First-principles data

formula; symmetry; case; functional; remark; classical capture barrier from the configuration-coordinate curves (hole capture at charge +1) [eV]; Marcus capture barrier (hole capture at charge +1) [eV]
monoclinic ZrO2; P21/c; Zn on Zr's site, net spin 2 μB at charge +2 and 1 μB at charge +1; DFT-r2SCAN; "the same atoms are lower as another defect; one charge is never the lowest (negative U); the host also self-traps holes; from an extrapolated curve; such barriers missed their lab check, and real ones can be far lower"; 0.18; 0.20